First-principles data

## SrMg$_2$V$_2$O$_8$ (R3m)
WC results
remark: doubtful: it includes the strain energy of another functional's geometry
alloy formation enthalpy from the R-3m parent compounds Sr$_3$V$_2$O$_8$ and Mg$_3$V$_2$O$_8$: 112.1 meV per atom

## Sr$_2$Cu (110) surface (I4/mmm), slab thickness = 8.0 Å
rev-vdW-DF2 results
density of states N(E) averaged over approximately E$_F$ ± 0.2 eV: 1.056 states/eV per atom

## HfZrS3Se (C2/m), sheet, 1 layer
DFT-LDA results
orientationally averaged effective hole mass (harmonic average): 0.192 m_e

## ordered InAs$_{0.2}$Sb$_{0.8}$ (100) surface (I-4), slab thickness = 20.3 Å
HISS+SOC results
E$_{vac}$ − E$_{CBM}$: 3.56 eV

## Sc$_4$CuC$_2$Sb (P-6m2), substitutional Sn on the Sb site, substituted fraction x = 1/4
DFT (PBEsol) results
remark: doubtful: this method may have relaxed the cell to another structure than the given one
density of states N(E) averaged over approximately E$_F$ ± 0.4 eV: 0.475 states/eV per atom

## AlIn2B3P3Sb3 (P31m)
DFT (PBEsol) results
formation enthalpy: 0.08 eV atom⁻¹

## RuRhPt2Al4 (P4mm), (110) surface, 8.7 Å film
r²SCAN+SOC results
density of states N(E) averaged over approximately E$_F$ ± 0.2 eV: 0.304 states/eV per atom

## MgCu$_2$SiSe$_3$Te (010) surface (Cm), slab thickness = 12.2 Å
optPBE-vdW results
E$_{vac}$ − E$_{CBM}$: 4.08 eV